Task: estimate the r2SCAN+U result for Al2V2O7 (C2/c).
Answer: closest V–O contact distance 1.71 Å and closest Al–O contact distance 1.77 Å

Task: estimate the r2SCAN+U result for Li$_2$Cr$_2$Si$_4$O$_{11}$ (P$\bar{1}$, no. 2).
Answer: magnetic moment per atom 0.00 μ_B/atom

Q: What does r2SCAN give for PrRhC$_2$ (Amm2, no. 38)?
A: The mean Pr Bader volume is 18.3 Å³, the mean Rh Bader volume is 18.3 Å³ and the mean C Bader volume is 11.1 Å³.

Task: estimate the r2SCAN+rVV10 result for KAg$_3$VTe$_4$ (R3m, no. 160).
Answer: closest V–Te contact distance 2.60 Å, closest Ag–Te contact distance 2.77 Å and closest K–Te contact distance 3.32 Å